- LaYAu in Amm2: r2SCAN atomic volume 29.0 A^3/atom